[HSE06 on r²SCAN geometries] amorphous form of In2O3, O atom (bonded to 3 In at 2.05 to 2.22 Å), non-defective cell, melt-quench realization 6 (remark: such values missed their lab check; a learned potential made the glass): oxygen-17 quadrupolar coupling C_Q = 4.33 MHz